Within r2SCAN+SOC, Ga2AlBAs4 [R3m] (remark: doubtful: the gap is so narrow that the bands may be inverted) is found to have a m_h* (harmonic average over directions) of 0.127 m₀. Within DFT-PBEsol, Al₄As₂GaP₃ [I-4m2] is found to have a m_h* (harmonic average over directions) of 0.293 m₀, a shear modulus (VRH average) of 44.06 GPa, an E_Hill of 111.8 GPa, an elastic stiffness constant C11 of 148.7 GPa and an elastic stiffness constant C12 of 33.39 GPa.